Computed values

## Rh(111) (clean surface), Si atom (in SiH; bonded to H, and to 3 Rh of the surface) of reacted SiH2 (split into SiH (on Rh) and H (on Rh)), θ = 1.01 nm⁻²
r²SCAN ΔSCF on r²SCAN+rVV10 geometries results
remark: its lab check passed, but had no case like this; other products may be lower
Si 2p3/2 BE (vs. E$_F$, one-point calibration to experiment): 99.01 eV

## bare Mo(110), ordered monolayer of the carboxylic acid C12H25NO2 (R-COOH → RCOO* + ½ H2, R = 11-aminoundecyl), 4.77 molecules per nm², 1 per cell
rev-vdW-DF2 results
remark: this kind of calculation missed its lab check; a carboxylate has bent over, and binds through its carbon too
monolayer thickness (top atom of the uncoated surface to top atom of the molecules, excluding H): 14.3 angstrom

## decomposition of Rh(CH$_2$CHCH$_2$)(CO)$_2$* to Rh(CO)$_2$* + CH$_2$CHCH$_2$* on H-covered Al/Rh-terminated RhAl(110) at 7.9 H/nm², surface cell area 1.01 nm²
optB88-vdW//rev-vdW-DF2 results
remark: the same calculation in rev-vdW-DF2 missed its lab check on clean surfaces' barriers; the surface itself rearranges; the layer rearranges into a higher form than its reference, and a lower one may exist
forward activation barrier from the adsorbed reactant: 1.72 eV
energy of the activated complex relative to the reactant in the gas phase: -0.51 eV
coverage-induced shift of the transition-state energy from its clean-surface value, both relative to the gas phase: 1.87 eV

## silicon-I, N$_\text{i}$-S$_\text{Si}$ pair, Cs-symmetric defect, net charge 0
r2SCAN results
remark: may depend on the cell's size and k-points
⟨d(N–Si)⟩ over 3 Si neighbors of the defect N: 1.738 angstrom
⟨d(S–Si)⟩ over 3 Si neighbors of the defect S: 2.328 angstrom
total magnetic moment (spin contribution): 1 μB